We ran ωB97X-D3(BJ) on the transition state for the oxidative addition reaction Pt(CH2CHCH2)2 + CH3OH → PtH(CH2CHCH2)2(CH3O) in the gas phase (singlet path) and found that its interatomic distance R(O-H) of the cleaving bond is 1.54 Å, its Mayer bond order for the O-H bond being cleaved is 0.25, its Pt-O distance (forming bond) is 2.07 Å, its forming-bond Pt-O Mayer BO is 0.53, its Pt-H distance (forming bond) is 1.57 Å and its forming-bond Pt-H Mayer BO is 0.72.
When the transition state of the gas-phase oxidative addition Ru(cod)(CO)2 + CH3OH → RuH(CH3O)(cod)(CO)2 (singlet path; cod: 1,5-cyclooctadiene) is calculated with ωB97X-D3(BJ), the interatomic distance R(O-H) of the cleaving bond is 1.41 Å, the Mayer bond order for the O-H bond being cleaved is 0.28, the Ru-O distance (forming bond) is 2.12 Å, the forming-bond Ru-O Mayer BO is 0.49, the Ru-H distance (forming bond) is 1.65 Å and the forming-bond Ru-H Mayer BO is 0.56.